First-principles data

1. In4Ga2P3As3 in P1, neutral Ga-on-As antisite (next to 3 Ga and 1 In), 24-atom cell, from the pure elements: PET-MAD-S 1.6+D3(BJ) (machine-learned potential) formation energy 1.98 eV
2. ordered AlSe<sub>0.625</sub>S<sub>0.375</sub> in P3m1, neutral missing selenium atom (V<sub>Se</sub>) (site 5 of 5), vs. pure elements, 48 atoms/cell: PBE+D3(BJ) formation energy 2.98 eV
3. In2GaAlO4 in P-3m1, neutral Al interstitial, 32-atom cell, from the pure elements: PBE+D4 (remark: doubtful: it includes the strain energy of another functional's geometry) formation energy 1.54 eV
4. A15 Nb3Pb in Pm-3n, neutral Pb vacancy, 32-atom cell, Pb-rich: SCAN (remark: doubtful: it includes the strain energy of another functional's geometry) formation energy 4.10 eV
5. HfMo2 in Fd-3m, neutral Mo-on-Hf antisite, 24-atom cell, Mo-rich: PBEsol formation energy 1.15 eV
6. AlCu in C2/m, neutral aluminum on the copper site (Al<sub>Cu</sub>), Al-rich case, periodic cell with 36 atoms: r²SCAN (remark: doubtful: it includes the strain energy of another functional's geometry) formation energy -0.49 eV
7. WMoS2Se2 in P3m1, neutral S vacancy (next to 3 Mo), 24-atom cell, from the pure elements: PET-MAD-S 1.6+D3(BJ) (machine-learned potential) formation energy 3.45 eV
8. ordered Zr<sub>0.5</sub>Ti<sub>0.5</sub>N in R-3m, neutral missing titanium atom (V<sub>Ti</sub>), vs. pure elements, 32 atoms/cell: r²SCAN formation energy 3.53 eV
9. ordered Si<sub>0.5</sub>Ge<sub>2.5</sub>N<sub>4</sub> in Pm, neutral missing nitrogen atom (V<sub>N</sub>) (site 4 of 8), vs. pure elements, 28 atoms/cell: PBEsol formation energy 2.72 eV
10. Ba<sub>2</sub>ZnGe<sub>2</sub>O<sub>7</sub> in P-42<sub>1</sub>m, neutral germanium self-interstitial (Ge<sub>i</sub>), vs. pure elements, 24 atoms/cell: LDA (remark: doubtful: it includes the strain energy of another functional's geometry) formation energy 2.56 eV
11. ordered W<sub>0.25</sub>Mo<sub>0.75</sub>Te<sub>2</sub> in Pmm2, neutral missing molybdenum atom (V<sub>Mo</sub>) (site 3 of 3), vs. pure elements, 24 atoms/cell: PET-OMat-S (machine-learned potential) (remark: doubtful: it includes the strain energy of another functional's geometry) formation energy 2.72 eV
12. ordered Mg<sub>0.6</sub>Zn<sub>0.4</sub>O in C2/m, neutral missing oxygen atom (V<sub>O</sub>) (next to 5 Mg and 1 Zn), vs. pure elements, 30 atoms/cell: SevenNet-0 (machine-learned potential) formation energy 6.45 eV